DFT results

| compound | case | theory | remark | result |
|---|---|---|---|---|
| gaseous TiCl | name: titanium monochloride | CCSD(T)//ωB97X-D3(BJ) | - | vertical ionization energy 7.05 eV |
| a-HfO<sub>2</sub> (6.7 OH/nm²) | reaction O-[C4H12NSi]* + Hf(MeCp)2Me(OMe) → O-Hf(MeCp)2(OMe)* + [C4H12NSi]Me (Hf(MeCp)2Me(OMe) = methoxo(methyl)bis(methylcyclopentadienyl)hafnium) at a full inhibitor layer of bis(dimethylamino)dimethylsilane (bound by SiMe2(NMe2)2 + H* → SiC4H12N* + C2H7N; 1.7 per nm²), less one molecule per cell,, 1.19 nm² of surface per supercell | ωB97M-V//r2SCAN+rVV10 | not checked against measurements; an unconfirmed saddle; one patch of a glass that a learned potential made; other bonds change too | transition-state energy relative to the separated reactants 1.42 eV; energy barrier with respect to the adsorbed state 2.98 eV |
| amorphous In-Ga-Zn oxide (In:Ga:Zn = 2:1:3) | In atom (neighbours O at 2.04, 2.09, 2.10, 2.14 and 2.56 Å; nearest metal In at 3.30 Å; 5.32 Å from the defect) at an O vacancy (charge +1; the missing O was bonded to 2 In and 2 Zn; nearest metals In at 1.9 Å, Zn at 2.1 Å, In at 2.4 Å, Zn at 2.5 Å and Zn at 3.5 Å) | r2SCAN | a learned potential made the glass; this form is never the stable one in HSE06 | atomic s spin population ρ<sub>s</sub> in the PAW sphere 0.001 electrons; atomic p spin population (PAW sphere) 0.002 electrons; d component of the site-projected spin magnetisation (PAW sphere) 0.002 electrons |
| HCl adsorbed on the (110) facet of Al<sub>3</sub>Ta with Al as the terminating layer | - | rev-vdW-DF2 | this method missed its lab check on binding energies | harmonic free energy of adsorption at 10 Pa and 200 °C 0.67 eV; harmonic free energy of adsorption at 10 Pa and 300 °C 0.86 eV; harmonic free energy of adsorption at 10 Pa and 400 °C 1.04 eV |
| Co at the Σ5 (210)[001] symmetric tilt grain boundary in fcc Ir | substituting for Ir, 3.03 solute atoms per nm² | LDA + Landauer transport | the same calculation in r2SCAN missed its lab check on pure metals' clean boundaries; what a magnetic solute adds depends strongly on the functional; may not be converged | spin-up resistance-area product 1.13 fΩ m²; RA_↓ 0.994 fΩ m² |
| amorphous SiO<sub>2</sub> with a surface OH density of 4.1 nm⁻² | band of the umbrella of CH3 bonded to N (2 modes per cell) at the reacting site after the step O-H* + SiMe3(NMe2) → O-SiMe2(NMe2)* + CH4, computational cell 1.5 nm² in area | rev-vdW-DF2 | such values missed their lab check in r2SCAN+rVV10; one small patch, and a learned potential made the glass; the product may have lower forms | mean harmonic wavenumber weighted by IR intensity 1409 cm^-1 |
| gas-phase abstraction Ru(EtCp)2 + OH → Ru(cyclo[C(CH2CH2)CHCHCHCH])(EtCp) + H2O | - | ωB97X-D3(BJ) | - | internuclear separation of the reacting C–H bond in the first reactant 1.10 Å; Mayer's bond order for the reacting carbon-hydrogen bond in the first-listed reactant 0.97; Hirshfeld charge of Ru in the first reactant 0.30 e; q<sub>Hirshfeld</sub>(C) at the reaction site in the first reactant -0.12 e |
| gaseous TeF2 | - | PBE0-D3(BJ) | - | dipole moment μ 2.65 D; HOMO energy, E<sub>HOMO</sub> -6.72 eV; calculated HOMO-LUMO energy gap 3.94 eV; E<sub>ZPVE</sub> 9.0 kJ mol⁻¹; standard molar entropy S°_m(298 K) 281 J/(mol K); harmonic frequency of the mode with the highest IR intensity 638 cm^-1 |
| the aqueous cleavage of the Si-N bond of SiF3-NHSiH3 (a cluster model of silicon nitride) by acid hydrolysis with H3O⁺ | 3 further explicit waters, etchant at 1 mol/L, associative path | ωB97M-V/C-PCM//B3LYP-D4 | this method missed its lab check; probably too high, as the hydronium must stay beside the bond; ωB97M-V's Si-N barriers are far below those from measured etch rates | effective activation Gibbs energy at 25 °C (maximum rise above the lowest preceding minimum, reactants included) 72.3 kJ mol⁻¹; log10 of the pseudo-first-order Eyring rate constant per bond in s⁻¹ at 25 °C and 1 mol/L etchant 0.1 |
| elementary step SiCl<sub>3</sub>CH<sub>3</sub>* + * → CH<sub>3</sub>* + SiCl<sub>3</sub>* on Si-terminated CoSi<sub>2</sub>(111) | - | r2SCAN+rVV10//rev-vdW-DF2 | not checked against measurements | ΔE<sub>rxn</sub> (species adsorbed separately) -0.75 eV |
| antipolar orthorhombic Pbca ZrO<sub>2</sub> | in-plane lattice fixed to the polar phase's (111) plane at -3% biaxial strain, most stable orientation of this phase | PBEsol | not checked against measurements | energy relative to the polar o-phase (Pca2_1) film -20.0 meV per formula unit |
| amorphous phase of In-Ga-Zn-O with 4:2:3 cation stoichiometry | O atom (bonded to 2 In and 1 Zn; 3.22 Å from the defect) at interstitial H (charge -1; as H on metal; nearest metals In at 1.9 Å, In at 1.9 Å, Ga at 2.8 Å, Ga at 2.9 Å and In at 3.2 Å) | r2SCAN | not checked against measurements; a learned potential made the glass; usually not the lowest form at this charge; without the cell's charged background, about 0.2 eV higher per unit of positive charge; with the core hole its sign may differ | initial-state chemical shift of the O 1s binding energy from its mean in the defect-free film -0.78 eV; initial-state contribution to the O 1s binding energy shift, referenced to the same atom with no defect present -0.12 eV |